Simulation summary

According to PET-MAD, in a cluster expansion on structures that the potential relaxed and DFT didn't, Cs3K2ThP3 [C2/m] (pair: Cs K) has a disordering temperature from a cluster expansion fitted to a machine-learning potential of 1670 K, a cluster-expansion antisite content at 1000 K based on a machine-learning force field of 10.2 % and a cluster-expansion ordering energy based on a machine-learned interatomic potential of 56 meV/atom.
According to PET-OMATPES, in a cluster expansion on structures that the potential relaxed and DFT didn't, YNi3Be2 intermetallic [P6/mmm] (pair: Be Ni) has a disordering temperature from a cluster expansion fitted to a machine-learning potential of 3500 K, a cluster-expansion antisite content at 1000 K based on a machine-learning force field of 0.2 % and a cluster-expansion ordering energy based on a machine-learned interatomic potential of 168 meV/atom.
At the PET-MAD, in a cluster expansion on structures that the potential relaxed and DFT didn't level, TaNb [Pm-3m] (pair: Nb Ta) shows a disordering temperature from a cluster expansion fitted to a machine-learning potential of 69 K, a complete disordering temperature (MLIP-based cluster expansion) of 77 K, a cluster-expansion antisite content at 1000 K based on a machine-learning force field of 50 % and a cluster-expansion ordering energy based on a machine-learned interatomic potential of 4 meV/atom.
According to PET-OMATPES, in a cluster expansion on structures that the potential relaxed and DFT didn't, B2 nickel monoaluminide (pair: Al Ni) (remark: or higher) has a disordering temperature from a cluster expansion fitted to a machine-learning potential of 4000 K and a complete disordering temperature (MLIP-based cluster expansion) of 4000 K.
At the PET-MAD, in a cluster expansion on structures that the potential relaxed and DFT didn't level, Th3Be2Si3H [P-62m] (pair: Be Si) (remark: or higher) shows a disordering temperature from a cluster expansion fitted to a machine-learning potential of 4000 K and a complete disordering temperature (MLIP-based cluster expansion) of 4000 K.
According to PET-MAD, in a cluster expansion on structures that the potential relaxed and DFT didn't, Cu3Au-type TaIr3 (remark: or higher) has a disordering temperature from a cluster expansion fitted to a machine-learning potential of 4000 K and a complete disordering temperature (MLIP-based cluster expansion) of 4000 K.
According to PET-MAD, in a cluster expansion on structures that the potential relaxed and DFT didn't, LiMgPd2 intermetallic [Fm-3m] (pair: Li Mg) has a disordering temperature from a cluster expansion fitted to a machine-learning potential of 450 K, a complete disordering temperature (MLIP-based cluster expansion) of 490 K, a cluster-expansion antisite content at 1000 K based on a machine-learning force field of 50 % and a cluster-expansion ordering energy based on a machine-learned interatomic potential of 13 meV/atom.
According to PET-MAD, in a cluster expansion on structures that the potential relaxed and DFT didn't, Heusler Ru2HfAl (pair: Al Hf) has a disordering temperature from a cluster expansion fitted to a machine-learning potential of 1076 K, a complete disordering temperature (MLIP-based cluster expansion) of 1116 K, a cluster-expansion antisite content at 1000 K based on a machine-learning force field of 10.4 % and a cluster-expansion ordering energy based on a machine-learned interatomic potential of 35 meV/atom.
At the PET-MAD, in a cluster expansion on structures that the potential relaxed and DFT didn't level, sodium silver bismuth chloride (NaAg2BiCl6) [R-3] (pair: Ag Na) shows a disordering temperature from a cluster expansion fitted to a machine-learning potential of 202 K, a complete disordering temperature (MLIP-based cluster expansion) of 1353 K, a cluster-expansion antisite content at 1000 K based on a machine-learning force field of 57.5 % and a cluster-expansion ordering energy based on a machine-learned interatomic potential of 3 meV/atom.